Ca2 Se3 Y1 [P-3m1] by RPA@r2SCAN => formation enthalpy -2.15 eV atom⁻¹
Au4 Sb1 Si3 [I4/mmm] by GGA-PBEsol => formation enthalpy 0.10 eV atom⁻¹
Pb3 Se5 Sn3 Te1 [P3m1] by DFT-LDA (remark: doubtful: it includes the strain energy of another functional's geometry) => formation enthalpy -0.47 eV atom⁻¹
C1 O2 [Pbcn] by mBEEF (remark: doubtful: it includes the strain energy of another functional's geometry) => formation enthalpy -1.42 eV atom⁻¹
Co2 Hf3 Ni2 Si5 [Pmm2] by BEEF-vdW => formation enthalpy -0.53 eV atom⁻¹
HfAgSi2 [P4/nmm] by MS0 => formation enthalpy -0.18 eV atom⁻¹
MoPt2 [P6/mmm] by TPSS (remark: doubtful: it includes the strain energy of another functional's geometry) => formation enthalpy -0.19 eV atom⁻¹
Au1 Ni8 Pd1 Sn2 [P3m1] by TM (remark: doubtful: it includes the strain energy of another functional's geometry) => formation enthalpy -0.10 eV atom⁻¹